ZrNbO4 [P4/mmm] by r²SCAN => volume 11 Å3/atom
antifluorite Na2O, uniaxially strained by -1.2% along [111] by GGA-PBE => lattice parameter along the a axis 5.584 Å, density 2.365 g/cm3, mean NN distance 2.396 Å, minimum first-shell coordination distance d_min of Na 2.396 Å, d_max from Na to its first coordination shell 2.425 Å, strain averaged over the two transverse directions 0.336 % [measured: unstrained Na2O (Fm-3m): density 2.395 g/cm³; unstrained Na2O (fluorite, Fm-3m): a = 5.55 Å (X-ray diffraction)]
ordered GaTe0.5Se0.5 [P3m1, trigonal], uniaxially strained by -1.6% along [11-20] by PBE+D3(BJ) (remark: doubtful: the gap is so narrow that the bands may be inverted) => average electron effective mass 0.08 mₑ
MnNi2P [Fm-3m, cubic] by MACE-MPA-0 (machine-learned potential) (remark: doubtful: the cell is unstable against strain in DFT) => elastic stiffness c11 116.9 GPa, elastic stiffness c12 159.1 GPa, elastic stiffness c44 -54.07 GPa